First-principles data

* amorphous Ga-Zn mixed oxide with a molar Ga-to-Zn ratio of 5:1, Ga atom (neighbours O at 1.83, 1.86 and 2.02 Å; H at 1.95 Å; nearest metal Ga at 2.59 Å; 1.85 Å from the defect) with the most spin in its sphere at an O vacancy holding one H (charge 0; as H on metal; the missing O was bonded to 3 Ga; nearest metals Ga at 1.8 Å, Ga at 1.9 Å, Ga at 2.5 Å, Ga at 3.0 Å and Zn at 3.0 Å): r2SCAN meta-GGA (remark: not checked against measurements; a learned potential made the glass; this method's Ga and In couplings were 30 to 70% too small in two measured radicals; the isotropic part lacks core polarization; this form is never the stable one in HSE06) ⁶⁹Ga isotropic hyperfine coupling constant 1486 MHz, ⁶⁹Ga principal hyperfine coupling (smallest in magnitude) 1416 MHz, gallium-69 principal hyperfine parameter A of intermediate magnitude 1425 MHz, ⁶⁹Ga HFC tensor principal value of greatest magnitude 1617 MHz
* amorphous oxide with a metal composition of In:Ga:Zn = 2:3:1, Ga atom (neighbours O at 1.82, 1.84 and 1.85 Å; nearest metal In at 2.96 Å; 2.19 Å from the defect) at an O vacancy with one H 4.0 Å away (charge 0; as H on metal; the missing O was bonded to 2 In and 2 Ga; the metals nearest to the vacant site are In at 1.7 Å, Zn at 1.8 Å, Ga at 2.2 Å, Ga at 3.2 Å and Ga at 3.6 Å): LAK on r2SCAN geometries (remark: not checked against measurements; a learned potential made the glass; it may ionize in a larger cell; the isotropic part lacks core polarization; this form is never the stable one in HSE06) ⁶⁹Ga isotropic hyperfine coupling constant 608 MHz, ⁶⁹Ga principal hyperfine coupling (smallest in magnitude) 558 MHz, gallium-69 principal hyperfine parameter A of intermediate magnitude 565 MHz, ⁶⁹Ga HFC tensor principal value of greatest magnitude 701 MHz
* amorphous InGaZnO4, Ga atom (neighbours O at 1.77, 1.83 and 1.88 Å; nearest metal In at 2.85 Å; 2.5 Å from the defect) at an O vacancy holding one H (charge 0; as H on metal; the missing O was bonded to 1 In, 1 Ga and 2 Zn; nearest metals Zn at 2.0 Å, Zn at 2.0 Å, Ga at 2.5 Å, In at 2.6 Å and Ga at 3.3 Å): LAK on r2SCAN geometries (remark: not checked against measurements; a learned potential made the glass; the isotropic part lacks core polarization; this form is never the stable one in HSE06) ⁶⁹Ga isotropic hyperfine coupling constant 392 MHz, ⁶⁹Ga principal hyperfine coupling (smallest in magnitude) 346 MHz, gallium-69 principal hyperfine parameter A of intermediate magnitude 349 MHz, ⁶⁹Ga HFC tensor principal value of greatest magnitude 480 MHz
* amorphous Ga-Zn mixed oxide with a molar Ga-to-Zn ratio of 2:1, Ga atom (neighbours O at 1.80, 1.80 and 1.92 Å; nearest metal Ga at 2.80 Å; 1.65 Å from the defect) with the most spin in its sphere at an O vacancy with one H 3.6 Å away (charge 0; as H on metal; the missing O was bonded to 2 Ga and 1 Zn; the metals nearest to the vacant site are Ga at 1.6 Å, Ga at 1.8 Å, Zn at 2.1 Å, Ga at 3.2 Å and Ga at 3.3 Å): HSE06 on r2SCAN geometries (remark: not checked against measurements; a learned potential made the glass; this method's Ga and In couplings were 30 to 70% too small in two measured radicals; the isotropic part lacks core polarization; this form is never the stable one in HSE06) ⁶⁹Ga isotropic hyperfine coupling constant 1062 MHz, ⁶⁹Ga principal hyperfine coupling (smallest in magnitude) 993 MHz, gallium-69 principal hyperfine parameter A of intermediate magnitude 995 MHz, ⁶⁹Ga HFC tensor principal value of greatest magnitude 1197 MHz